(Mg, Zr)-codoped w-AlN with Mg on 16.7% and Zr on 16.7% of cation sites, (0001) film at -2% biaxial strain, one quasi-random Al32Mg8Zr8N48 cell, lowest unconstrained path found for polarization reversal in 48 formula units by r2SCAN+rVV10 (remark: not checked against measurements) → switching barrier 70.9 meV per formula unit